r2SCAN+rVV10 predicts that Y5Sn2Sb2 in Cmce has a volume per atom of 28 Å³ per atom.

r2SCAN predicts that Mg5HfPt6 in Cmmm has a volume per atom of 16 Å³ per atom.